formula; space group; functional; remark; heat of formation [eV/atom]
YInSe2; Cccm; WC; doubtful: it includes the strain energy of another functional's geometry; -1.2